Computed values

crystal; space group; case; functional; remark; result; measured
InGa2Al3N6; Cm; neutral missing Al atom (VAl) (site 1 of 3), 36-atom supercell, elemental reference states; r2SCAN; -; formation enthalpy 9.45 eV; -
Li3Al2 (10-11) surface; R-3m; 11.1 Å thick layer; PBEsol; -; specific surface energy 0.93 J/m2; -
IrPtGe2; Pmn21; -; LDA; -; "lattice parameter a 3.658 Å; lattice parameter b 5.504 Å; c lattice constant 6.158 Å; crystal density 14.27 g/cm^3; mean NN distance 2.459 Å; min. internuclear distance 2.445 Å"; -
orthorhombic dicalcium stannide (001) surface; -; 14.4 Å thick layer; optB88-vdW; doubtful: it includes the strain energy of another functional's geometry; specific surface energy 1.04 J/m2; -
HfZr2C3; Immm; -; PBEsol; -; mean atomic volume 12.6 Å³ per atom; -
InAl2P2As; P3m1; -; PBE0; -; "calculated max. energy gap near EF 2.780 eV; calculated energy gap between occupied and unoccupied states 2.780 eV"; -
Sc2TiSiO7 (010) surface; Cm; 13.0 Å thick layer; PBEsol; -; specific surface energy 1.28 J/m2; -
silver subfluoride (Ag2F); P-3m1; -; r2SCAN+D3(BJ); -; electronic density of states near the Fermi level (within about 0.2 eV) 0.113 states/eV per atom; -
cotunnite-type calcium hydride (010) surface; Pnma; 3.5 Å thick layer; PBE; -; calculated band gap Eg 3.36 eV; -
CuAu-I ordered In0.5Ga0.5As; -; Pb atom occupying a Ga lattice site (PbGa), 1-in-8 replacement; LDA; doubtful: it includes the strain energy of another functional's geometry; substitution energy 1.44 eV; -
CuFeOSe (11-20) surface; P3m1; 5.2 Å thick layer; revPBE; not the ground state; highest spin moment of any atom 3.484 μ_B; -
InGaPSb (11-20) surface; R3m; 8.6 Å thick layer; PET-MAD-S 1.6 (machine-learned potential); -; specific surface energy 0.35 J/m2; -
Ti3MoSe4Te4; P3m1; Bi atom occupying a Te lattice site (BiTe) (site 1 of 4), 6.25% Bi doping; LDA; -; electronic density of states near the Fermi level (within about 0.4 eV) 0.598 states/eV per atom; -
tetragonal tin monoxide; -; isolated sheet, 2-layer stack; LDA; -; electron affinity χ 3.95 eV; SnO (P4/nmm): electron affinity 3.8 eV (printed film about 4 nm thick, UPS)
ZrSiC2; R3m; (11-20) surface, 9.9 Å film; PBE; -; specific surface energy 1.17 J/m2; -
Fe3PtPdNi; Amm2; -; EAM (force field); -; "G_VRH 48.82 GPa; isotropic Young's modulus in the Voigt–Reuss–Hill (VRH) scheme 132.8 GPa; Poisson's ratio (Hill) 0.360; speed of sound (longitudinal, polycrystalline) 4.351 km/s; aggregate shear-wave velocity VS 2.035 km/s; θD^el 294.8 K"; -